DFT results

Ag(0.15% Sn) with Σ5(310) grain boundaries and 25 nm grain size by PBE -> segregation energy -0.257 eV